{"compound": "a free-standing (100) film of 6 cation layers cut from antipolar orthorhombic (Pbca) Hf0.5Zr0.5O2", "system": "indexed on a 10.0 × 5.2 × 5.1 Å cell, Hf and Zr in alternate planes, with 2 HF taken up on each face per 27 Å² cell", "method": "r²SCAN+rVV10", "remark": "not checked against measurements", "cation layer 1–2 spacing (surface layer = 1, avg. of both sides) [Å]": 2.311, "cation layer 2–3 spacing (surface layer = 1, avg. of both sides) [Å]": 2.697, "cation layer 3–4 spacing (surface layer = 1, avg. of both sides) [Å]": 2.314}
{"compound": "a free-standing (110) film of 4 cation layers cut from rutile (P42/mnm) GeO2", "system": "2×1 cell, with 1 × (O added as a peroxide) on each face per 36 Å² cell", "method": "r²SCAN+rVV10", "remark": "not checked against measurements", "cation layer 1–2 spacing (surface layer = 1, avg. of both sides) [Å]": 3.121, "cation layer 2–3 spacing (surface layer = 1, avg. of both sides) [Å]": 3.121}